Calculated properties

Compound, Space group, System, Theory, Remark, Result
RbScGeBr6, P312, "(11-20) surface, 14.0 Å thick layer", HSE06, -, electron affinity 3.2 eV
Fe2Pt2Ni3, C2/m, -, v2-sregTM, -, calculated VBM–CBM gap 0.0 eV
Au2Ag7InSn2, P3m1, "neutral vacant indium site (VIn), 48 atoms/cell", HSE06, -, DOS within ~0.4 eV of E_F 0.263 states/eV per atom
Ba2MgGe2O7, P-421m, "S substituting for O (next to 1 Ge), 1 in 14", HSE06, -, lattice parameter a 8.449 angstrom; c 5.720 angstrom; mean dopant–nearest-neighbour distance 2.124 angstrom; relative change in mean atomic volume 4.135 %
ZrSeTe, Cm, "Cl substituting for Te (site 1 of 4), 1 in 12", LDA, doubtful: it includes the strain energy of another functional's geometry, substitutional energy -1.6 eV
Cr2MoCo5, Cmmm, -, PET-OMat-S (machine-learned potential), -, G_VRH 111.7 GPa; E_VRH 286.4 GPa; maximum zone-centre phonon frequency ω_max of the modelled cell 269.0 1/cm; ν_VRH 0.281; longitudinal wave velocity of the polycrystalline aggregate 6.347 km s⁻¹; transverse acoustic velocity v_T in polycrystalline form 3.500 km s⁻¹
Pt4S4Se3Te, Pm, "sulfur-site bismuth (BiS) (site 3 of 4), 1 in every 8 substituted", r2SCAN+D3(BJ)-ATM, doubtful: it includes the strain energy of another functional's geometry, substitutional energy 0.6 eV
Ru2B3, P63/mmc, "ruthenium-site chromium (CrRu), 1 in every 16 substituted", r2SCAN, -, lattice parameter a 2.893 angstrom; c 12.79 angstrom; mean dopant-site bond length (CN = 7) 2.135 angstrom; relative change in mean atomic volume -0.877 %
CaLaAg4Si4, P4/mmm, "silicon-site antimony (SbSi) (site 1 of 2), 1 in every 16 substituted", SCAN+rVV10, -, DOS within ~0.4 eV of E_F 0.256 states/eV per atom
In7PAs6, P1, "arsenic-site antimony (SbAs) (site 2 of 6), 1 in every 12 substituted", PBEsol+D3, doubtful: it includes the strain energy of another functional's geometry, substitutional energy 0.4 eV
HfMn2O3, P-62c, -, r2SCAN+rVV10, -, volume per atom 11 Å^3/atom
Sc2LiGa2, P4/mbm, -, HSE12s, -, volume per atom 19 Å^3/atom